First-principles data

- copper tin oxide CuSn3O4 (Amm2, #38), on the lattice of CdSn3O4: LDA N(E) within ~0.2 eV of EF 0.280 states/eV per atom
- CoB (P63/mmc), on the lattice of IrB: r2SCAN+SOC (remark: doubtful: the run may have ended in a false, metastable or unconverged electronic or spin state) N(E) within ~0.2 eV of EF 0.878 states/eV per atom, maximum site-projected spin moment 1.059 Bohr magnetons